Calculations on Cl substituting for C (site 3 of 4) in Ta5Nb2C7 [R-3m] (14.3% Cl) with HSE12s yield a density of states within about 0.4 eV of the Fermi level of 0.241 states/eV per atom. With r2SCAN-L, we obtain for HfZrMoZn [P4mm] (remark: doubtful: it includes the strain energy of another functional's geometry) an energy of formation of -0.18 eV/atom. With HISS, we obtain for BiP2Sr4 [I-42d] a density of states within about 0.4 eV of the Fermi level of 0.601 states/eV per atom. Calculations on the neutral point defect In_Sb (site 1 of 6) in AsGa4In3Sb6 [Cm] (42-atom host supercell, chemical potentials taken from the elemental phases) with vdW-DF-cx (remark: doubtful: it includes the strain energy of another functional's geometry) yield a defect formation energy of 1.30 eV. Calculations on LaLuW3O12 [Cc] with B1WC (remark: doubtful: it includes the strain energy of another functional's geometry) yield an energy of mixing from La2W3O12 and Lu2W3O12 in the C2/c structure of 9.554 meV/atom. With DFT (PBEsol), we obtain for the point defect Ca_La in LaO6Sr2Ta [P2_1/c] (1 out of 4) a substitution energy of 2.91 eV. With hybrid DFT (HSE06), we obtain for AlCr5V6 [Immm] a density of states within about 0.4 eV of the Fermi level of 0.628 states/eV per atom. With HLE17, we obtain for KO3PdSm [C2/m] a largest spin moment on one atom of 5.190 μB. Calculations on the (110) face of SSb2W [C2/m] (film thickness 9.4 Å) with r2SCAN+SOC yield a work function of 4.49 eV. Calculations on a neutral H interstitial in CsC2O2 [C2/m] (40-atom cell, from the pure elements) with revTPSS (remark: doubtful: it includes the strain energy of another functional's geometry) yield a defect formation energy of 1.86 eV. With r2SCAN+D3(BJ), we obtain for Cl2HfS2 [C2/m] an energy of formation of -1.67 eV/atom. With BLYP, we obtain for the neutral point defect V_Hf (15-fold site) in Hf10PtSb5 [C2] (supercell of 32 atoms) a density of states within about 0.4 eV of the Fermi level of 0.744 states/eV per atom.